Computed values

EAM (force field) gives trigonal Ti<sub>3</sub>MoAl<sub>2</sub> (P-3m1, No. 164) a min. optical phonon freq. at Γ (imag. as negative) of 101.3 cm⁻¹.